Q: What does r2SCAN+rVV10 give for initially bare rutile SnO2(110), after adsorbing 4.7 H per nm² (1.29 nm² cell) (remark: a rebuilt layer, which a real surface needn't reach; electrons probably enter the slab's conduction band, so it's sensitive to the cell and method; from a provisional projection; sensitive to the slab's thickness)?
A: The initial-state average ICOHP of the back bonds to Sn left unbroken, for surface O that gains 1 added H neighbors is -5.78 eV and the back-bond strength as mean ICOHP after modification, intact O–Sn bonds of surface O bonded to 1 added H is -3.85 eV.